{"compound": "BaPdGaAl", "space_group": "R3m", "method": "r²SCAN", "electrons per atom (filled shells, Ba 5p)": 5.9, "band centre from the Fermi level (filled shells, Ba 5p) [eV]": -13.94, "electrons per atom (filled shells, Pd 4d)": 9.3, "band centre from the Fermi level (filled shells, Pd 4d) [eV]": -3.46, "electrons per atom (filled shells, Ga 4s)": 1.2, "band centre from the Fermi level (filled shells, Ga 4s) [eV]": -6.35}
{"compound": "CrO6PbSe", "space_group": "C2", "method": "r²SCAN", "electrons per atom (filled shells, Pb 6s)": 1.9, "band centre from the valence band top (filled shells, Pb 6s) [eV]": -5.57, "electrons per atom (filled shells, Pb 6p)": 0.8, "band centre from the valence band top (filled shells, Pb 6p) [eV]": -4.10, "electrons per atom (filled shells, Cr 3d)": 3.9, "band centre from the valence band top (filled shells, Cr 3d) [eV]": -2.95}
{"compound": "CCeKO7P", "space_group": "P2_1", "method": "r²SCAN", "electrons per atom (filled shells, C 2p)": 1.4, "band centre from the valence band top (filled shells, C 2p) [eV]": -5.38, "electrons per atom (filled shells, P 3p)": 1.0, "band centre from the valence band top (filled shells, P 3p) [eV]": -5.16, "electrons per atom (filled shells, O 2p)": 4.8, "band centre from the valence band top (filled shells, O 2p) [eV]": -2.75}
{"compound": "YPt4GaAl2", "space_group": "R-3m", "method": "r²SCAN", "electrons per atom (filled shells, Y 4d)": 1.9, "band centre from the Fermi level (filled shells, Y 4d) [eV]": -2.42, "electrons per atom (filled shells, Pt 5d)": 9.0, "band centre from the Fermi level (filled shells, Pt 5d) [eV]": -3.92, "electrons per atom (filled shells, Ga 4s)": 1.1, "band centre from the Fermi level (filled shells, Ga 4s) [eV]": -8.30}
{"compound": "GaPt6Sc", "space_group": "P4/mmm", "method": "r²SCAN", "electrons per atom (filled shells, Sc 3d)": 1.9, "band centre from the Fermi level (filled shells, Sc 3d) [eV]": -3.16, "electrons per atom (filled shells, Pt 5d)": 8.9, "band centre from the Fermi level (filled shells, Pt 5d) [eV]": -3.45, "electrons per atom (filled shells, Ga 4s)": 1.3, "band centre from the Fermi level (filled shells, Ga 4s) [eV]": -6.80}
{"compound": "Sr2NiAgSn4", "space_group": "Amm2", "method": "r²SCAN", "electrons per atom (filled shells, Sn 5p)": 3.2, "band centre from the Fermi level (filled shells, Sn 5p) [eV]": -2.55}
{"compound": "B5CaNaO9", "space_group": "P2_1/c", "method": "r²SCAN", "electrons per atom (filled shells, B 2p)": 1.1, "band centre from the valence band top (filled shells, B 2p) [eV]": -4.91, "electrons per atom (filled shells, O 2p)": 5.0, "band centre from the valence band top (filled shells, O 2p) [eV]": -2.86}
{"compound": "CaMgO8Sc4", "space_group": "R3m", "method": "r²SCAN", "electrons per atom (filled shells, Sc 3d)": 1.2, "band centre from the valence band top (filled shells, Sc 3d) [eV]": -2.09, "electrons per atom (filled shells, O 2p)": 5.1, "band centre from the valence band top (filled shells, O 2p) [eV]": -1.58}
{"compound": "Cu2PuSi2", "space_group": "I4/mmm", "method": "r²SCAN", "electrons per atom (filled shells, Pu 6d)": 2.8, "band centre from the Fermi level (filled shells, Pu 6d) [eV]": -3.62, "electrons per atom (filled shells, Pu 5f)": 5.3, "band centre from the Fermi level (filled shells, Pu 5f) [eV]": -1.13, "electrons per atom (filled shells, Cu 3d)": 9.7, "band centre from the Fermi level (filled shells, Cu 3d) [eV]": -3.82}
{"compound": "FeMnSe2", "space_group": "P-4m2", "method": "r2SCAN+rVV10", "electrons per atom (filled shells, Mn 3d)": 5.5, "band centre from the valence band top (filled shells, Mn 3d) [eV]": -2.82, "electrons per atom (filled shells, Fe 3d)": 6.5, "band centre from the valence band top (filled shells, Fe 3d) [eV]": -3.05, "electrons per atom (filled shells, Se 4p)": 4.8, "band centre from the valence band top (filled shells, Se 4p) [eV]": -3.40}
{"compound": "AuAsTe", "space_group": "Ima2", "method": "r2SCAN+rVV10", "electrons per atom (filled shells, Au 5d)": 9.5, "band centre from the Fermi level (filled shells, Au 5d) [eV]": -4.91, "electrons per atom (filled shells, As 4s)": 1.9, "band centre from the Fermi level (filled shells, As 4s) [eV]": -10.92, "electrons per atom (filled shells, As 4p)": 3.4, "band centre from the Fermi level (filled shells, As 4p) [eV]": -3.51}
{"compound": "CaCo2NSi2", "space_group": "I4/mmm", "method": "r²SCAN", "electrons per atom (filled shells, Co 3d)": 8.1, "band centre from the Fermi level (filled shells, Co 3d) [eV]": -1.96, "electrons per atom (filled shells, Si 3p)": 2.6, "band centre from the Fermi level (filled shells, Si 3p) [eV]": -4.15, "electrons per atom (filled shells, N 2p)": 4.6, "band centre from the Fermi level (filled shells, N 2p) [eV]": -5.02}
{"compound": "MgInSn2Se5", "space_group": "Cmc21", "method": "r2SCAN+rVV10", "electrons per atom (filled shells, Se 4p)": 4.6, "band centre from the Fermi level (filled shells, Se 4p) [eV]": -2.45}
{"compound": "At3Br4Rb8", "space_group": "C2/m", "method": "r2SCAN+rVV10", "electrons per atom (filled shells, Rb 4p)": 6.0, "band centre from the Fermi level (filled shells, Rb 4p) [eV]": -13.26, "electrons per atom (filled shells, At 6p)": 5.7, "band centre from the Fermi level (filled shells, At 6p) [eV]": -4.10, "electrons per atom (filled shells, Br 4p)": 5.8, "band centre from the Fermi level (filled shells, Br 4p) [eV]": -4.67}
{"compound": "I4KY", "space_group": "C2/m", "method": "r2SCAN+rVV10", "electrons per atom (filled shells, K 3p)": 6.0, "band centre from the valence band top (filled shells, K 3p) [eV]": -12.76, "electrons per atom (filled shells, Y 4d)": 1.7, "electrons per atom (filled shells, I 5p)": 5.4, "band centre from the valence band top (filled shells, I 5p) [eV]": -1.39}
{"compound": "La5Ir2O12", "space_group": "C2/m", "method": "r²SCAN", "electrons per atom (filled shells, O 2p)": 4.8, "band centre from the valence band top (filled shells, O 2p) [eV]": -3.39}
{"compound": "pyrite-type nickel(II) fluoride", "method": "r2SCAN+U", "electrons per atom (filled shells, Ni 3d)": 8.1, "band centre from the valence band top (filled shells, Ni 3d) [eV]": -1.91, "electrons per atom (filled shells, F 2p)": 5.7, "band centre from the valence band top (filled shells, F 2p) [eV]": -3.37}
{"compound": "Ba2Cl2Te", "space_group": "P-3m1", "method": "r2SCAN+rVV10", "electrons per atom (filled shells, Cl 3p)": 5.8, "band centre from the valence band top (filled shells, Cl 3p) [eV]": -3.08}
{"compound": "hexagonal perovskite rubidium nickel chloride", "method": "r2SCAN+U", "electrons per atom (filled shells, Rb 4p)": 6.0, "band centre from the valence band top (filled shells, Rb 4p) [eV]": -8.90, "electrons per atom (filled shells, Ni 3d)": 8.3, "band centre from the valence band top (filled shells, Ni 3d) [eV]": -2.92, "electrons per atom (filled shells, Cl 3p)": 5.6, "band centre from the valence band top (filled shells, Cl 3p) [eV]": -1.65}
{"compound": "AuLa4Pt2", "space_group": "I4_1/amd", "method": "r²SCAN", "electrons per atom (filled shells, Au 5d)": 9.5, "band centre from the Fermi level (filled shells, Au 5d) [eV]": -5.11}
{"compound": "Ga4LaRh", "space_group": "Cmcm", "method": "r²SCAN", "electrons per atom (filled shells, La 5d)": 2.3, "band centre from the Fermi level (filled shells, La 5d) [eV]": -2.57, "electrons per atom (filled shells, La 4f)": 0.2, "band centre from the Fermi level (filled shells, La 4f) [eV]": -1.61, "electrons per atom (filled shells, Rh 4d)": 8.4, "band centre from the Fermi level (filled shells, Rh 4d) [eV]": -2.77}
{"compound": "AgMnPt2", "space_group": "P4/mmm", "method": "r²SCAN", "electrons per atom (filled shells, Mn 3d)": 5.5, "band centre from the Fermi level (filled shells, Mn 3d) [eV]": -3.06, "electrons per atom (filled shells, Pt 5d)": 9.1, "band centre from the Fermi level (filled shells, Pt 5d) [eV]": -3.02, "electrons per atom (filled shells, Ag 4d)": 9.8, "band centre from the Fermi level (filled shells, Ag 4d) [eV]": -4.38}
{"compound": "AuNSr4", "space_group": "I4_1/a", "method": "r²SCAN", "electrons per atom (filled shells, Au 5d)": 9.9, "band centre from the Fermi level (filled shells, Au 5d) [eV]": -4.56, "electrons per atom (filled shells, N 2p)": 4.8, "band centre from the Fermi level (filled shells, N 2p) [eV]": -2.27}
{"compound": "NiAgZn6", "space_group": "P4/mmm", "method": "r²SCAN", "electrons per atom (filled shells, Ni 3d)": 9.1, "band centre from the Fermi level (filled shells, Ni 3d) [eV]": -1.84, "electrons per atom (filled shells, Ag 4d)": 9.8, "band centre from the Fermi level (filled shells, Ag 4d) [eV]": -5.75, "electrons per atom (filled shells, Zn 3d)": 10, "band centre from the Fermi level (filled shells, Zn 3d) [eV]": -7.89}